DFT results

Within r²SCAN+rVV10 with HSE06 band edges, WSe2 on PtSTe is found to have a conduction band offset (WSe$_{2}$ relative to PtSTe) of 0.239 eV.

Within r²SCAN+rVV10 with HSE06 band edges, a bilayer with PdS$_{2}$ on top of WS$_{2}$ is found to have a conduction band offset (PdS$_{2}$ relative to WS$_{2}$) of -0.190 eV.